DFT results

HSE06 with spin–orbit coupling predicts that holes in tetragonal TlS in I4/mcm has a S (900 K, doping 1e+18 cm⁻³) of 529 μV K⁻¹, a S (900 K, doping 1e+19 cm⁻³) of 356 μV K⁻¹ and a S (900 K, doping 1e+20 cm⁻³) of 171 μV K⁻¹.
HSE06 with spin–orbit coupling gives electron carriers in ZrPtGe in Pnma a S (900 K, doping 1e+18 cm⁻³) of -24 μV K⁻¹, a S (900 K, doping 1e+19 cm⁻³) of -25 μV K⁻¹, a S (900 K, doping 1e+20 cm⁻³) of -37 μV K⁻¹ and a S (900 K, doping 1e+21 cm⁻³) of -62 μV K⁻¹.
HSE06 with spin–orbit coupling gives mobile holes (h⁺) in La2Si4CN6 in Pnma a S (900 K, doping 1e+18 cm⁻³) of 709 μV K⁻¹, a S (900 K, doping 1e+19 cm⁻³) of 510 μV K⁻¹, a S (900 K, doping 1e+20 cm⁻³) of 315 μV K⁻¹ and a S (900 K, doping 1e+21 cm⁻³) of 136 μV K⁻¹.
r²SCAN with spin–orbit coupling predicts that electron carriers in YAgOTe in P4/nmm has a S (900 K, doping 1e+18 cm⁻³) of -781 μV K⁻¹, a S (900 K, doping 1e+19 cm⁻³) of -583 μV K⁻¹, a S (900 K, doping 1e+20 cm⁻³) of -386 μV K⁻¹ and a S (900 K, doping 1e+21 cm⁻³) of -194 μV K⁻¹.
HSE06 with spin–orbit coupling gives holes in Hg2GeSiP4 in I-4 a S (900 K, doping 1e+18 cm⁻³) of 670 μV K⁻¹, a S (900 K, doping 1e+19 cm⁻³) of 473 μV K⁻¹, a S (900 K, doping 1e+20 cm⁻³) of 286 μV K⁻¹ and a S (900 K, doping 1e+21 cm⁻³) of 134 μV K⁻¹.
r²SCAN with spin–orbit coupling gives electron carriers in KBa4Sb3O in I4/mcm (remark: The undoped crystal's own electrons and holes change the coefficient by 10 μV/K or more up to 10¹⁸ per cm³ at 900 K, and the second set's often at heavier doping and lower temperature too. Those values hang on the gap, and on giving electrons and holes the same relaxation time. r2SCAN usually makes a gap too narrow. HSE06 gives these bands a gap of 1.59 eV) a S (900 K, doping 1e+18 cm⁻³) of -717 μV K⁻¹, a S (900 K, doping 1e+19 cm⁻³) of -556 μV K⁻¹, a S (900 K, doping 1e+20 cm⁻³) of -358 μV K⁻¹ and a S (900 K, doping 1e+21 cm⁻³) of -150 μV K⁻¹.
r²SCAN with spin–orbit coupling gives mobile holes (h⁺) in cubic double perovskite barium zinc tungstate a S (900 K, doping 1e+18 cm⁻³) of 854 μV K⁻¹, a S (900 K, doping 1e+19 cm⁻³) of 655 μV K⁻¹, a S (900 K, doping 1e+20 cm⁻³) of 457 μV K⁻¹ and a S (900 K, doping 1e+21 cm⁻³) of 261 μV K⁻¹.
HSE06 with spin–orbit coupling predicts that electron carriers in ordered ZnSe0.2S0.8 in I-4m2 has a S (900 K, doping 1e+18 cm⁻³) of -426 μV K⁻¹, a S (900 K, doping 1e+19 cm⁻³) of -234 μV K⁻¹ and a S (900 K, doping 1e+20 cm⁻³) of -85 μV K⁻¹.
HSE06 with spin–orbit coupling gives mobile holes (h⁺) in AgTiO(AsO4) in C2/c (remark: The holes are so heavy that they may hop rather than move in bands, which the calculation assumes) a S (900 K, doping 1e+18 cm⁻³) of 816 μV K⁻¹, a S (900 K, doping 1e+19 cm⁻³) of 618 μV K⁻¹, a S (900 K, doping 1e+20 cm⁻³) of 419 μV K⁻¹ and a S (900 K, doping 1e+21 cm⁻³) of 219 μV K⁻¹.
r²SCAN with spin–orbit coupling predicts that electron carriers in Sr6Y2Ga4O15 in C2 has a S (900 K, doping 1e+18 cm⁻³) of -527 μV K⁻¹, a S (900 K, doping 1e+19 cm⁻³) of -331 μV K⁻¹ and a S (900 K, doping 1e+20 cm⁻³) of -150 μV K⁻¹.
HSE06 with spin–orbit coupling predicts that mobile holes (h⁺) in TlHg5Cl11 in C2/m has a S (900 K, doping 1e+18 cm⁻³) of 692 μV K⁻¹, a S (900 K, doping 1e+19 cm⁻³) of 494 μV K⁻¹, a S (900 K, doping 1e+20 cm⁻³) of 294 μV K⁻¹ and a S (900 K, doping 1e+21 cm⁻³) of 91 μV K⁻¹.
r²SCAN with spin–orbit coupling predicts that electron carriers in cesium octafluororhenate(VII) (CsReF8) in P4/nmm (remark: The electrons are so heavy that they may hop rather than move in bands, which the calculation assumes) has a S (900 K, doping 1e+18 cm⁻³) of -812 μV K⁻¹, a S (900 K, doping 1e+19 cm⁻³) of -613 μV K⁻¹, a S (900 K, doping 1e+20 cm⁻³) of -414 μV K⁻¹ and a S (900 K, doping 1e+21 cm⁻³) of -209 μV K⁻¹.
r²SCAN with spin–orbit coupling predicts that electron carriers in Sr2Ca3P4 in P21/c (remark: The undoped crystal's own electrons and holes change the coefficient by 10 μV/K or more up to 10¹⁸ per cm³ at 900 K, and the second set's often at heavier doping and lower temperature too. Those values hang on the gap, and on giving electrons and holes the same relaxation time. r2SCAN usually makes a gap too narrow. HSE06 gives these bands a gap of 1.53 eV) has a S (900 K, doping 1e+18 cm⁻³) of -511 μV K⁻¹, a S (900 K, doping 1e+19 cm⁻³) of -575 μV K⁻¹, a S (900 K, doping 1e+20 cm⁻³) of -382 μV K⁻¹ and a S (900 K, doping 1e+21 cm⁻³) of -179 μV K⁻¹.
HSE06 with spin–orbit coupling gives electron carriers in Pb2VO2F5 in P-1 a S (900 K, doping 1e+18 cm⁻³) of -780 μV K⁻¹, a S (900 K, doping 1e+19 cm⁻³) of -582 μV K⁻¹, a S (900 K, doping 1e+20 cm⁻³) of -383 μV K⁻¹ and a S (900 K, doping 1e+21 cm⁻³) of -185 μV K⁻¹.
HSE06 with spin–orbit coupling gives mobile holes (h⁺) in Ba3ZnO4 in R-3c a S (900 K, doping 1e+18 cm⁻³) of 803 μV K⁻¹, a S (900 K, doping 1e+19 cm⁻³) of 604 μV K⁻¹, a S (900 K, doping 1e+20 cm⁻³) of 407 μV K⁻¹ and a S (900 K, doping 1e+21 cm⁻³) of 213 μV K⁻¹.
r²SCAN with spin–orbit coupling gives electron carriers in sodium phosphite (Na2HPO3) in P21/c a S (900 K, doping 1e+18 cm⁻³) of -715 μV K⁻¹, a S (900 K, doping 1e+19 cm⁻³) of -517 μV K⁻¹, a S (900 K, doping 1e+20 cm⁻³) of -319 μV K⁻¹ and a S (900 K, doping 1e+21 cm⁻³) of -127 μV K⁻¹.